{"compound": "ordered Zn0.8Hg0.2O", "space_group": "C2/m, No. 12", "method": "PBEsol", "mean density of states in a window of roughly ±0.2 eV centred on EF [states/eV per atom]": 0.106}
{"compound": "C16H12O2Se9", "space_group": "P-1", "system": "on the lattice of C16H12O2S9", "method": "DD-PBE0", "calculated min. direct gap [eV]": 2.109}